Simulation summary

optB88-vdW//rev-vdW-DF2 predicts that the reaction SiH2I2* → SiH2I* + I* on Si-terminated CoSi2(111) precovered with 9.0 Cl per nm² (1.12 nm² cell) (remark: not checked against measurements; the surface itself rearranges; the layer rearranges into a higher form than its reference, and a lower one may exist; may include a further rebuilding of the surface) has a reaction energy (each species adsorbed separately) of 1.42 eV.

RPBE//r2SCAN+rVV10 gives the etch step (*N)2SiF2 + HCl(g) → (*N)SiClF2 + *NH (HCl breaking the Si-N back bond; once the site has reacted with 1 HF; the site also has a dative bond to *NH2) on β-Si3N4(0001) with 6.0 NH2 and 6.0 NH per nm² (1.50 nm² cell) (remark: not checked against measurements; other bonds change too) a reaction energy (from the separated reactants to the product, at the best site found) of -0.95 eV.

r2SCAN+rVV10//rev-vdW-DF2 predicts that the reaction Rh(CH2CHCHCH2)(Cp)* → Rh(CH2CHCHCH)(Cp)* + H* on Rh(100) (remark: this method puts whole depositions too far uphill; an adsorbate's ring lies on the surface, and has nearly left its metal) has a reaction energy (each species adsorbed separately) of -0.40 eV.

rev-vdW-DF2 gives the dissociation step *Zn(C2H5)2 → *Zn(C2H5) + *C2H5 on the (111) facet of Ni (remark: this method puts whole depositions too far uphill) a reaction energy (each species adsorbed separately) of -0.90 eV.

r2SCAN+rVV10//rev-vdW-DF2 gives the reaction Mo((CH3)3CN)2* → Mo((CH3)3CN)* + (CH3)3CN* on Mo/Si-terminated tetragonal MoSi2(110) (remark: this method puts whole depositions too far uphill) a reaction energy (each species adsorbed separately) of 0.37 eV.

RPBE//rev-vdW-DF2 predicts that the dissociation of adsorbed CCHCHCHCHC into adsorbed CCHCHCHCC and H on Pt(111) (remark: not checked against measurements) has a reaction energy (each species adsorbed separately) of 0.56 eV.

PBE0-D3(BJ) on r2SCAN+rVV10 geometries gives the reaction Ga-O + HBr → Ga-Br + H-O of one molecule with one Ga-O bond in amorphous Ga2O3 (lowest found in a search over such bonds) (remark: the same calculation in r2SCAN+rVV10 missed its lab check on reaction energies; a learned potential made the glass; the search is unsure in glasses with a metal; the attacked bond doesn't fully break) a reaction energy (from the free gas and the empty glass, negative if favourable) of -1.72 eV.

rev-vdW-DF2 on r2SCAN+rVV10 geometries predicts that the reaction Si-O + H2S → Si-SH + H-O of one molecule with one Si-O bond in organosilicate glass (SiCOH) with one methyl group to three Si (modelled as Si30C10O55H30) (at one 1.63 Å bond picked for a low transition state, with the attacked Si bonded to 4 O, and the leaving O to 2 Si at an angle of 126° to the bond) (remark: the same calculation in r2SCAN+rVV10 missed its lab check on reaction energies; the glass is a bond-switching model) has a reaction energy (from the free gas and the empty glass, negative if favourable) of 0.60 eV.

rev-vdW-DF2//r2SCAN+rVV10 gives the etch step (*NH)3SiF + HF(g) + NH3(g) → (*NH)2SiF2 + *NH2 + NH3(g) (HF breaking the Si-N back bond, with NH3 as the proton's relay; NH in place of three of the site's O neighbours) on hydroxylated low-cristobalite SiO2(101) with 4.9 non-geminal silanols per nm² (1.63 nm² surface cell) (remark: not checked against measurements) a reaction energy (from the separated reactants to the separated products) of -0.39 eV, a reaction energy (from the separated reactants to the separated products, at the best site found) of -0.62 eV, a reaction energy (from the separated reactants to the adsorbed products, before desorption) of -0.99 eV and a desorption energy of the gaseous product of 0.60 eV.

rev-vdW-DF2 on r2SCAN+rVV10 geometries predicts that the reaction P-O + CH3OH → P-OCH3 + H-O of one molecule with one P-O bond in PSG with a 1:8 P:Si atomic ratio (modeled as Si32P4O74) (for one 1.56 Å bond taken as typical, with O (linking 1 P and 1 Si at 124°) displaced from the attacked P (4-fold coordinated by O)) (remark: the same calculation in r2SCAN+rVV10 missed its lab check on reaction energies; the glass is a bond-switching model; the search may have missed a lower form) has a reaction energy (from the free gas and the empty glass, negative if favourable) of 1.20 eV.

optB88-vdW//rev-vdW-DF2 predicts that the reaction HfCp(NH)Cl* → HfCpCl* + NH* on Hf/N-terminated HfN(100) (remark: this method puts whole depositions too far uphill) has a reaction energy (each species adsorbed separately) of 1.50 eV.

r2SCAN on r2SCAN+rVV10 geometries gives the reaction Ge-Se + HF → Ge-F + H-Se of one molecule with one Ge-Se bond in amorphous GeSe (at one 2.55 Å bond picked for a low transition state, with the attacked Ge bonded to 2 Se, and the leaving Se to 2 Ge at an angle of 107° to the bond) (remark: the same calculation in r2SCAN+rVV10 missed its lab check on reaction energies; a learned potential made the glass; the attacked bond doesn't fully break) a reaction energy (from the free gas and the empty glass, negative if favourable) of -0.04 eV.

RPBE//r2SCAN+rVV10 gives the reaction Si2Cl6 → SiCl3* + SiCl3* (dissociative adsorption; SiCl3 = trichlorosilyl) on clean Si(100) p(2×2) with buckled dimers (1.18 nm² supercell) (remark: not checked against measurements) a reaction energy (from the separated reactants to the product) of -1.29 eV and a reaction energy (from the separated reactants to the product, at the best site found) of -1.39 eV.

rev-vdW-DF2 predicts that the elementary step Ta(CH3O)4N* → Ta(CH3O)4* + N* over the nitrogen-terminated (10-11) facet of ε-phase TaN (remark: this method puts whole depositions too far uphill) has a reaction energy (each species adsorbed separately) of -0.13 eV.

r2SCAN+rVV10 gives the reaction Ta-N + H2 → Ta-H + H-N of one molecule with one Ta-N bond in amorphous Ta3N5 (at one 2.2 Å bond picked for a low transition state and for a low product, with the attacked Ta bonded to 6 N, and the leaving N to 3 Ta at angles of 94° and 172° to the bond) (remark: this method missed its lab check on reaction energies; a learned potential made the glass; other bonds change too; the search is unsure in glasses with a metal; the attacked bond doesn't fully break) a reaction energy (from the free gas and the empty glass, negative if favourable) of -0.37 eV.

rev-vdW-DF2//r2SCAN+rVV10 predicts that the reaction Si2H6(g) → SiH3* + SiH3* (dissociative adsorption; SiH3 goes to the N rest atom and SiH3 to the Al adatom) at an adatom and the nearest rest atom (bare Al and bare N) on clean Al-adatom AlN(000-1)-(2×2) surface (1.00 nm² surface cell) (remark: not checked against measurements) has a reaction energy (from the separated reactants to the product) of -3.03 eV.